DFT results

With r²SCAN, we obtain for a (10-10)-oriented PrCuCd surface (#189) (outermost layer Cd, subsurface Cu and, on the other side, outermost layer PrCuCd, subsurface Cd) an average surface formation energy of 1.10 J/m^2 and an azimuthally averaged mean surface stress (tensile > 0) of 0.6 N/m.
With r²SCAN, we obtain for a (110)-oriented Ag2InGaS4 surface (#82) (outermost layer S, subsurface AgIn and, on the other side, outermost layer AgGaS2, subsurface S) an average surface formation energy of 0.45 J/m^2 and an azimuthally averaged mean surface stress (tensile > 0) of 0.5 N/m.
Calculations on a (01-18)-oriented ZnInAsTe surface (#160) (outermost layer a half-occupied layer of InAs, subsurface ZnTe) with r2SCAN+rVV10 yield an average surface formation energy of 0.65 J/m^2 and an azimuthally averaged mean surface stress (tensile > 0) of 0.4 N/m.
Calculations on a (100)-oriented In3BiTe surface (#11) (outermost layer a half-occupied layer of In, subsurface In and Bi and, on the other side, outermost layer a half-occupied layer of In, subsurface Te) with r2SCAN+rVV10 yield an average surface formation energy of 0.41 J/m^2 and an azimuthally averaged mean surface stress (tensile > 0) of 0.2 N/m.
With r²SCAN, we obtain for a (111)-oriented Ti7TaC8 surface (#225) (outermost layer a half-occupied layer of Ti, subsurface 4 C) an average surface formation energy of 4.48 J/m^2 and an azimuthally averaged mean surface stress (tensile > 0) of -1.5 N/m.
Calculations on a (111)-oriented Zr3Al2O surface (#213) (outermost layer Zr3O3, subsurface 3 Zr and, on the other side, outermost layer 3 Zr, subsurface 3 Al) with r²SCAN yield an average surface formation energy of 1.86 J/m^2 and an azimuthally averaged mean surface stress (tensile > 0) of 1.7 N/m.
With r²SCAN, we obtain for a (11-21)-oriented PrAuIn surface (#189) (outermost layer 2 Au, subsurface 2 Pr and, on the other side, outermost layer AuIn, subsurface Pr) an average surface formation energy of 0.99 J/m^2 and an azimuthally averaged mean surface stress (tensile > 0) of 1.2 N/m.
Calculations on the (0001) surface of La2Cu2GeSi (P-6m2) (ending in half a plane of La over CuSi and, on the other side, ending in half a plane of La over CuGe) with r²SCAN yield an average surface formation energy of 1.37 J/m^2 and an azimuthally averaged mean surface stress (tensile > 0) of 0.5 N/m.